First-principles data

We ran r2SCAN on FeNi5Pt6 [Cmmm] and found that its field gradient Vzz (Fe) is -1.26 ×10²¹ V/m² and its field gradient's asymmetry (Fe) is 0.55.
We ran r2SCAN on N4NbTi2Zr [P2/m] and found that its field gradient Vzz (Zr) is -1.99 ×10²¹ V/m², its field gradient's asymmetry (Zr) is 0.28, its quadrupole coupling size (Zr) is 8.45 MHz, its highest NQR line (Zr) is 2.50 MHz, its field gradient Vzz (Nb) is 1.08 ×10²¹ V/m² and its field gradient's asymmetry (Nb) is 0.77.
We ran r2SCAN on CSbTi2 [R-3m] and found that its field gradient Vzz (Ti) is 1.71 ×10²¹ V/m², its field gradient's asymmetry (Ti) is 0.00, its quadrupole coupling size (Ti) is 10.2 MHz, its highest NQR line (Ti) is 2.19 MHz, its field gradient Vzz (C) is 0.23 ×10²¹ V/m² and its field gradient's asymmetry (C) is 0.00.
When In4Rh2Y3 [P-6] is calculated with r2SCAN, the field gradient Vzz (Y) is 1.86 ×10²¹ V/m² and the field gradient's asymmetry (Y) is 0.66.